Computed values

| crystal | symmetry | theory | result |
|---|---|---|---|
| TaNi2Pd | P2_1/m | DFT (r2SCAN) | enthalpy of formation -0.33 eV/atom |
| SrLu2HfS6 | C2/m | r2SCAN+rVV10 | crystal density 5.54 g/cc; formation energy with respect to competing phases 72 meV atom⁻¹; cohesive energy per atom 5.80 eV/atom |
| Ti3O3N2(023) surface | Cmcm | DFT (r2SCAN) | surface energy γ 1.05 J m⁻² |
| CrSeS | Imma | DFT (r2SCAN) | crystal density 4.57 g/cc; formation energy with respect to competing phases 144 meV atom⁻¹; cohesive energy per atom 3.66 eV/atom; electronic density of states at the Fermi level N(E_F) 0.76 per eV per atom |